Computed values

DFT-r2SCAN gives the Cs2Ga3(101) surface (#139) (slab thickness = 11.6 Å) a surface energy of 0.15 J/m².
MACE-MPA-0 (machine-learned potential) predicts that SrCaSb (#139) has an elastic constant C44 of 20.10 GPa, a Poisson's ratio (Hill average) of 0.222, a longitudinal speed of sound in a polycrystal of 4.027 km/s, a transverse speed of sound in a polycrystal of 2.408 km/s and an elastic Debye temperature of 243.0 K.